Calculated properties

crystal & system & theory & remark & ¹¹⁵In nuclear quadrupole coupling constant (C_Q) [MHz] \\
\hline
amorphous InGaZnO4 & In atom (bonded to 5 O and 1 H; to 6 O without the defect; 1.86 Å from the defect) at interstitial H (charge -1; as H on metal; nearest metals Zn at 1.7 Å, In at 1.9 Å, Zn at 2.6 Å, Zn at 3.4 Å and Ga at 3.4 Å) & LAK on r²SCAN geometries & such values missed their lab check, which had only other elements; a learned potential made the glass; usually not the lowest form at this charge & 200 \\